anatase TiO2 with 1 Sc for Ti and 1 P for Ti in 8 formula units, lowest arrangement found, stress-free, space group Cm, the ideal anatase cell's axes a ≤ b
functional: PBEsol on r2SCAN+rVV10 geometries
remark: not checked against measurements
average Born effective charge of P along the a axis: 4.05 e
bb component of the Born effective charge tensor averaged over P sites: 5.50 e
mean Z*<sub>cc</sub>(P): 4.67 e
average Born effective charge of O along the a axis: -3.02 e
bb component of the Born effective charge tensor averaged over O sites: -2.81 e
mean Z*<sub>cc</sub>(O): -2.43 e

OH-terminated wz-CoO(0001), 5.7 bridge-bonded OH per nm², a model for cobalt's native oxide, reaction O-H* + Ru(tmm)(CO)3 → O-Ru(CO)3(tmm·H)* (Ru(tmm)(CO)3 = tricarbonyl(trimethylenemethane)ruthenium) at a full inhibitor layer of acetic acid (bound by AcOH + OH* → C2H3O2* + H2O; 5.7 per nm²), less one molecule per cell,, 1.40 nm² cell, gas at 10 Pa
functional: transition-state theory on HSE06-D3(BJ)//r2SCAN+rVV10
remark: not checked against measurements; a higher saddle may lie on the way; an unconfirmed saddle; other bonds change too; with estimated vibrations
common logarithm of the rate coefficient for the reverse process (per second) at 250 °C: -7.1

dried amorphous SiO2, with strained, exposed Si and 1.4 free OH per nm², O atom (bonded to Mo) of intact adsorbed MoOCl4, coverage 0.69 per nm²
functional: r2SCAN on r2SCAN+rVV10 geometries
remark: one small patch, and a learned potential made the glass; the surface is metastable, as it has a lower form; at best metastable, as a reacted form is lower; less sure, as electrons probably drifted into a level that the hole pulls down
Bader charge on core-ionised O, counting the hole's positive charge: -0.45 e
Bader electron gain ΔN of the adsorbate in response to core ionization (overestimates the transferred charge): 0.28

fragmentation of an isolated Re(OH)<sub>4</sub> molecule into Re(OH)<sub>3</sub>⁻ and OH upon electron attachment
functional: ωB97M-V//ωB97X-D3(BJ)
remark: not checked against measurements
thermodynamic threshold (T = 0 K): 2.78 eV

reaction SiCl* + H* → HCl* + Si* on Si-terminated ZrSi2(021) (axes c < a < b)
functional: optB88-vdW//rev-vdW-DF2
remark: the same calculation in rev-vdW-DF2 missed its lab check
ΔE‡ from the separately adsorbed reactants: 1.92 eV

amorphous InGaZnO_x (In/Ga/Zn molar ratio 3/1/1), O atom (neighbours Ga at 1.81 Å (which has 5 O), In at 2.13 Å (6 O), In at 2.18 Å (6 O)), defect-free, quenched sample 1
functional: LAK ΔSCF on r2SCAN geometries
remark: not checked against measurements; a learned potential made the glass
O 1s core-level shift (CLS) from the mean O binding energy in the pristine film: -0.02 eV

gaseous W(CO)3(NH3), name: amminetricarbonyltungsten
functional: binary-encounter-Bethe (BEB) theory on Hartree-Fock orbitals with an ωB97M-V threshold
remark: not checked against measurements; Hartree-Fock's electronic state may differ from DFT's
total electron-impact ionization cross section at 8 eV: 0.461 Å²
total electron-impact ionization cross section at 10 eV: 1.88 Å²
total electron-impact ionization cross section at 12 eV: 3.13 Å²
total electron-impact ionization cross section at 15 eV: 4.59 Å²
total electron-impact ionization cross section at 20 eV: 7.57 Å²
total electron-impact ionization cross section at 30 eV: 12.6 Å²

clean W(110), reaction EtOH → C2H5O* + H* (by C-H scission; EtOH = ethanol), 1.13 nm² cell
functional: optB88-vdW//r2SCAN+rVV10
remark: not checked against measurements
reaction energy from the separated reactants to the adsorbed products, with the surface annealed: -1.46 eV

reaction Al(hfac)(CH3)2* → Al(CH3)2* + hfac* on Al-terminated θ-CuAl2(001), hfac: hexafluoroacetylacetonate
functional: RPBE//rev-vdW-DF2
barrier height from the adsorbed reactant to the transition state: 0.80 eV
apparent activation energy relative to the gas-phase reactant: 0.20 eV

bare TiN(100) slab, MoO2Br2 adsorbed on a full inhibitor layer of bis(dimethylamino)dimethylsilane (bound by SiMe2(NMe2)2 → SiC4H12N* + C2H6N*; 1.1 per nm²), less one molecule per cell,, 1.78 nm² cell
functional: transition-state theory on optB88-vdW//r2SCAN+rVV10
remark: not checked against measurements; its electronic state is in doubt; with estimated vibrations
Arrhenius E<sub>des</sub> for intact molecular desorption at 400 °C: 4.51 eV
base-10 logarithm of the rate constant for desorption of the intact molecule in s⁻¹ at 250 °C: -24.4
base-10 logarithm of the rate constant for desorption of the intact molecule in s⁻¹ at 400 °C: -14.7
base-10 logarithm of the rate constant for desorption of the intact molecule in s⁻¹ at 550 °C: -8.6

ZrO<sub>2</sub> (space group P4<sub>2</sub>/nmc), N substitutional on O (NO)
functional: DFT (r2SCAN)
remark: this charge state isn't settled
m<sub>loc</sub>(N), q = +4, PAW-sphere projection: 0.43 μ_B
m<sub>loc</sub>(N), q = +2, PAW-sphere projection: 0.54 μ_B

Cl-terminated Si(001)-(2×1), reaction H(g) + Cl* → HCl(g) (abstraction by a radical) at a surface Ge atom next to Ge, 2.36 nm² cell
functional: HSE06-D3(BJ)//r2SCAN+rVV10
remark: not checked against measurements
adsorption energy before reaction, E(adsorbed) − E(separated): -0.02 eV
reaction energy with both reactants and products at infinite separation: -0.84 eV
pre-desorption reaction energy, from separated reactants to adsorbed products: -1.13 eV
energy cost of desorbing the gaseous product from the surface: 0.30 eV

reaction Ru(cymene)(tmm)* → Ru(cyclo[C(CH(CH3)2)CHCHC(CH2)CHCH])(tmm)* + H* on Ru(0001) precovered with 5.0 H per nm², 1.59 nm² cell, cymene: p-cymene, tmm: trimethylenemethane
functional: r2SCAN+rVV10//rev-vdW-DF2
remark: the same calculation in rev-vdW-DF2 missed its lab check on clean surfaces' barriers; the search may have missed a lower arrangement of the layer; any barrier to entering the layer is left out
apparent activation energy relative to the gas-phase reactant: -1.83 eV

bulk Ga<sub>2</sub>O<sub>3</sub> crystal (space group C2/m), etch reaction 1/2 Ga2O3(s) + 3 Hacac(g) → Ga(acac)3(g) + 1.5 H2O(g)
functional: ωB97M-V//r2SCAN+rVV10
remark: only r2SCAN+rVV10 has a lab check's verdict
overall reaction energy per atom removed: -0.14 eV

model structure 2 for the SiO<sub>2</sub>-on-Si(001) system, Si atom (bonded to 1 F at 1.58 Å and 3 O at 1.60 to 1.62 Å; bonded to the added F; 2.5 Å into the amorphous SiO2 from the interface) at an O vacancy with added 2 F (charge 0; 0.4 Å into the amorphous SiO2 from the interface) in a stack
functional: r2SCAN ΔSCF on HSE06 geometries
remark: atoms' shifts narrowly missed their lab check; one small model of the interface; the frozen core made Si's shifts 12% too large in test molecules
Si 2p BE shift vs. the same atom without the defect: 0.43 eV

CO adsorbed on Al/Ni-terminated NiAl(110), 0.94 nm² cell
functional: optB88-vdW//rev-vdW-DF2
remark: not checked against measurements; a forced packing, past saturation; lies above a mixture of thinner and denser layers in rev-vdW-DF2
E<sub>ads</sub> per adsorbate at 13.8 nm⁻² (average, negative = bound): -0.71 eV

clean Cu(111), reaction Ru(EtCp)2 → C14H17Ru* + H* (by C-H scission; Ru(EtCp)2 = bis(ethylcyclopentadienyl)ruthenium) at a full inhibitor layer of 3-hexyne (bound by hexyne → C6H9* + ½ H2; 2.7 per nm²), 1.48 nm² cell, gas at 10 Pa
functional: transition-state theory on optB88-vdW//r2SCAN+rVV10
remark: not checked against measurements; an unconfirmed saddle; the inhibitors move aside, over an unknown barrier; with estimated vibrations
Arrhenius parameter E<sub>a</sub> for the rate constant from the adsorbed state at 250 °C: 1.68 eV
log k (base 10, k in s⁻¹) for the surface reaction from the adsorbed state at 250 °C: -2.3
common logarithm of the rate coefficient for the reverse process (per second) at 250 °C: 6.6
log10 of the reaction probability at 250 °C: -13.9

clean Si(001)-(2×1), reaction SiH2Cl2(g) → SiHCl2* + H* (dissociative adsorption) at neighbouring atoms of two dimers in one row (bare Si and bare Si), 2.36 nm² cell
functional: transition-state theory on HSE06-D3(BJ)//r2SCAN+rVV10
remark: r2SCAN+rVV10 missed its lab check on barriers; the path was followed in a higher electronic state
log10(k/s⁻¹) from the adsorbed state at 800 °C: 10.6
log10(k/s⁻¹) from the adsorbed state at 1000 °C: 10.8

product complex of the gas-phase protolysis MoCp(CO)2(NO) + HCl → MoCl(CO)2(NO) + CpH, singlet
functional: ωB97X-D3(BJ)
entropy with respect to the infinitely separated reactants (298 K, 1 bar): -138.5 J/(mol K)
q<sub>Hirshfeld</sub> (first reactant fragment): 0.27 e

subsurface fluorine occupying an interstitial position in Al(111), 2.0 F atoms/nm², most stable site 2.15 to 4.3 Å deep
functional: rev-vdW-DF2
F vibrational frequency (lowest of three modes, frozen lattice): 176 1/cm
F local vibrational mode (LVM) frequency, middle of three, host frozen: 183 1/cm
F local vibrational mode (LVM) frequency, highest of three, host frozen: 189 1/cm

gaseous LaOF⁻, doublet, anion of: fluorooxolanthanum
functional: ωB97X-D3(BJ)
remark: the ion may have a lower form
harmonic frequency 1 of 3 (lowest to highest): 163 1/cm
harmonic frequency 2 of 3 (lowest to highest): 423 1/cm
harmonic frequency 3 of 3 (lowest to highest): 742 1/cm

AlN (space group P6<sub>3</sub>mc), ordered alloy formed by replacing 1 out of every 8 Al atoms with Si, wurtzite structure, neutral Al7SiN8 cell of symmetry P3m1, in tension along [0001], other stresses relaxed
functional: DFT (PBEsol)
remark: not checked against measurements; earlier instabilities weren't tested
ideal tensile strength (first maximum of the true stress): 31.1 GPa
nominal tensile strain at the stress maximum: 13.1 %
relative change in theoretical tensile strength σ<sub>th</sub> vs. the pure host: -24.2 %

the reaction SiH3Br* → SiH3* + Br* on Mo(110)
functional: harmonic transition-state theory on r2SCAN+rVV10//rev-vdW-DF2
remark: the same calculation in rev-vdW-DF2 missed its lab check on barriers; it probably has a faster way to split; no saddle, as the path falls straight to the products
log10(k<sub>f</sub>/s⁻¹) at 200 °C: 11.3
log10(k<sub>f</sub>/s⁻¹) at 300 °C: 11.5
log10(k<sub>f</sub>/s⁻¹) at 400 °C: 11.7
log10 of the site-normalized backward rate constant in s⁻¹ at unit coverages, 300 °C: 0.5
log10 of the reaction probability per incident gas molecule at 300 °C: 0.0

the reaction SiH3SiH2* → SiH3* + SiH2* on Si-terminated Mo5Si3(110)
functional: harmonic transition-state theory on r2SCAN+rVV10//rev-vdW-DF2
remark: the same calculation in rev-vdW-DF2 missed its lab check on barriers
log10(k<sub>f</sub>/s⁻¹) at 200 °C: 8.0
log10(k<sub>f</sub>/s⁻¹) at 300 °C: 8.6
log10(k<sub>f</sub>/s⁻¹) at 400 °C: 9.0
log10 of the site-normalized backward rate constant in s⁻¹ at unit coverages, 300 °C: 3.2